Compound & Space group & Case & Method & Remark & Result \\
\hline
Ba2Al3Sn & Pmm2 & on the lattice of Ba2Ga3Sn & rSCAN & - & density of states within about 0.2 eV of the Fermi level 0.501 states/eV per atom \\
ordered In0.5Ga0.5P0.5As0.5 & P3m1 & (10-10) in-plane biaxial strain of +0.8% & DFT (PBEsol) & without LO-TO splitting & highest zone-center phonon frequency 347 cm-1 \\
Bi2 Mg2 Zn1 & P3m1 & - & rev-vdW-DF2 & doubtful: it includes the strain energy of another functional's geometry & formation energy -0.07 eV/atom \\
Ag1 As1 S1 & Pnma & - & r2SCAN meta-GGA & without LO-TO splitting & highest zone-center phonon frequency 394 cm-1 \\
Be3 S5 Se3 Zn5 & P3m1 & - & DFT (PBEsol) & - & bulk modulus 77 GPa \\
Li3 Lu2 S6 Sc1 & P-31m & - & DFT (PBEsol) & - & volume 18.4 Å³/atom \\
Co2 Rh1 Sn1 Y2 & C2/m & - & vdW-DF-cx & - & calculated band gap 0.00 eV \\
ordered Mg0.5Cd0.5SnP2 & I-4 & - & PBEsol+D3(BJ) & doubtful: it includes the strain energy of another functional's geometry & formation energy -0.14 eV/atom \\
As1 Ga1 Mo1 & P4/nmm & - & r2SCAN meta-GGA & - & density 8.460 g/cm³; mean distance to the nearest neighbour 2.580 Å; lattice constant a 3.477 Å; lattice constant c 7.812 Å; mean distance from the Mo site to its 9 nearest neighbours 2.678 Å \\
C2 In1 Mo4 Zn1 & P-6m2 & - & DFT-LDA & - & density of states within about 0.2 eV of the Fermi level 0.554 states/eV per atom \\
As1 Cd1 In1 S1 & R3m & under uniaxial strain of -0.75% in the [0001] direction & r2SCAN meta-GGA & - & volume 27.0 Å³/atom \\
Mo1 Pd4 & R-3m & (0001) in-plane biaxial strain of +1.5% & r2SCAN meta-GGA & - & density of states within about 0.2 eV of the Fermi level 1.259 states/eV per atom; energy relative to the unstrained cell 8.213 meV/atom; mean in-plane stress, positive in tension 5.562 GPa \\